DFT results

Compound	Symmetry	Functional	Remark	Result
Sc₆AsS₄	Cmcm	r2SCAN	-	bare plasma frequency ωpl 2.35 eV; rms band velocity at the Fermi level 2.52 ×10⁵ m/s; ρ0 × λ 25.0 ×10⁻¹⁶ Ω m²; ωp,min 2.13 eV; highest plasma frequency ωp in any direction 2.53 eV; ρλ product along the best axis 23.0 ×10⁻¹⁶ Ω m²
Rb₃MgH₅	I4/mcm	r2SCAN shifted to the HSE06 gap	-	refractive index n (λ → ∞) 1.63; high-frequency dielectric constant 2.65; index of refraction at 589 nm 1.67; Δn(λ → ∞) 0.009; Δn(589 nm) 0.012; Abbe number 22
Ca2PdBi2	C2/m	r2SCAN+rVV10	-	bare plasma frequency ωpl 2.96 eV; rms band velocity at the Fermi level 4.96 ×10⁵ m/s; ρ0 × λ 29.7 ×10⁻¹⁶ Ω m²; ωp,min 1.99 eV; highest plasma frequency ωp in any direction 3.38 eV; ρλ product along the best axis 22.2 ×10⁻¹⁶ Ω m²
La₃Ga₄Ge	I4/mcm	r2SCAN	-	zz component of the Ga electric-field-gradient tensor in its principal axis system -3.82 ×10²¹ V/m²; EFG asymmetry (Ga) 0.71; Ga quadrupolar coupling constant CQ (absolute value) 15.8 MHz; highest nuclear quadrupole resonance frequency of gallium 8.54 MHz; zz component of the Ge electric-field-gradient tensor in its principal axis system 2.07 ×10²¹ V/m²; EFG asymmetry (Ge) 0.00
LuHfH4	P4/mmm	r2SCAN	-	L* 69; a* 3; CIELAB b* 0.00; CIELAB chroma 3
GaV₂Cl₆	C2/m	r2SCAN+U+rVV10	-	formation energy -1.4 eV per atom
ScGa₂	Cmmm	r2SCAN	-	reflectivity for light of wavelength 450 nm 58 %; reflectivity for light of wavelength 550 nm 60 %; reflectivity for light of wavelength 633 nm 61 %; reflectivity for light of wavelength 650 nm 61 %
Ba(SH)₂ (barium bisulfide)	Pnma	r2SCAN	-	energy separation between the two highest valence bands 0.00 eV
antiperovskite Nd₃PbN	Pm3̄m	r2SCAN+rVV10	-	zz component of the Pb electric-field-gradient tensor in its principal axis system 0.00 ×10²¹ V/m²; zz component of the N electric-field-gradient tensor in its principal axis system 0.00 ×10²¹ V/m²
In2Mo3O12	Pbcn	r2SCAN	-	electron effective mass me* along the c direction 6.7 mₑ; me* along a 8.8 mₑ; electron effective mass along [010] 11 mₑ
GdErH₂Br₄	P6̄m2	HSE06	4f levels left out	computed Eg (direct) 4.58 eV
C₂₄H₃₀CdN₄O₁₀S₂	C2	r2SCAN+rVV10	-	C11 72.7 GPa; C12 17.3 GPa; C13 19.2 GPa; C22 31.4 GPa; C23 10.5 GPa; C33 16.5 GPa